Q: What does hybrid DFT (HSE06) give for neutral V_Rb in CsRbHgTe (F4̄3m) (vs. pure elements, 32 atoms/cell) (remark: doubtful: it includes the strain energy of another functional's geometry)?
A: The formation energy E_f is 2.38 eV.

Q: What does DFT (PBEsol) give for CrCo₂ (Cmcm)?
A: The DOS within ~0.2 eV of E_F is 1.117 states/eV per atom.